At the MACE-MPA-0 (machine-learned potential) level, CoNiCu2 [Cmmm] shows a ΔH$_{f}$ of 0.13 eV per atom.

According to r2SCAN, YNbCoAu [Amm2, orthorhombic] (-0.75% uniaxial strain along [001]) has a cell parameter a of 4.015 angstrom, a b-axis lattice constant of 3.372 angstrom, a c of 11.07 angstrom, a crystallographic density D$_{x}$ of 9.697 g/cm³, a mean nearest-neighbour (NN) spacing of 2.655 angstrom and a minimum first-shell distance around Y of 2.621 angstrom.

At the GFN1-xTB (tight binding) level, Mo$_{6}$PbSe$_{4}$S$_{4}$ [P$\bar{1}$, triclinic] (+1% biaxial strain in the (001) plane, other dimensions held) (remark: doubtful: the average over energy may be far from the value at the Fermi level itself, and can even change the other way) shows an average DOS within approximately ±0.4 eV of the Fermi level of 0.639 states/eV per atom.

According to HSE06@PBE, cubic spinel ZnIn$_{2}$O$_{4}$ has a computed energy band gap of 2.64 eV.

According to r2SCAN, V$_{2}$WC$_{3}$ [P$\bar{6}$2c, hexagonal] (on the lattice of V2WN3) has a mean nearest-neighbour (NN) spacing of 2.096 angstrom and a mean distance between the carbon site and the 6 closest atoms of 2.104 angstrom.

According to r2SCAN, 2H-ScCuO$_{2}$ [P6$_{3}$/mmc, hexagonal] (-1.2% biaxial strain in the (10-10) plane) has a frequency of the lowest Γ-point optical mode (negative values denote imaginary frequencies) of 45.64 cm^-1.

At the r2SCAN+D4 level, MgZn$_{6}$O$_{7}$ [Imm2, orthorhombic] (+3% biaxial strain in the (001) plane) shows a computed direct band gap of 1.265 eV.

According to PET-OMat-S (machine-learned potential), La3FeAl2O9 [P4/mmm] (+1.6% biaxial strain in the (001) plane) has an average volume per atom of 11.5 Å^3/atom.

At the PBEsol level, a nanosheet of MnBi$_{2}$S$_{4}$ shows an ionization potential of 5.50 eV.

According to revPBE, W3Ge2Si4 [Fmm2] (remark: doubtful) has an average DOS within approximately ±0.2 eV of the Fermi level of 0.116 states/eV per atom.

According to r2SCAN, InGa$_{3}$Al$_{2}$N$_{6}$ [Cm, monoclinic] has a hole eff. mass (directional harmonic avg.) of 0.658 m_e.

At the r2SCAN level, Si$_{4}$C$_{3}$Ge [P$\bar{4}$m2, tetragonal] shows a bulk modulus B$_{0}$ of 169 GPa.